Computed values

bare TiO2(110) in the rutile structure, ordered monolayer of the phosphonic acid C18H39O3P (R-PO(OH)2 → RPO3H* + H*, R = octadecyl, H* on a surface anion), 2.61 molecules per nm², 1 per cell / BEEF-vdW on rev-vdW-DF2 geometries (remark: not checked against measurements; sensitive to the slab's thickness) / reaction energy per molecule (from the uncoated surface and the gas, negative if favourable): -3.17 eV